{"formula": "LiZnSb", "sg": "F-43m", "case": "temperature: 300, grain: 50", "xc": "r2SCAN meta-GGA", "share of the lattice thermal conductivity in r2SCAN at 300 K that is left in grains of 50 nm [%]": 68}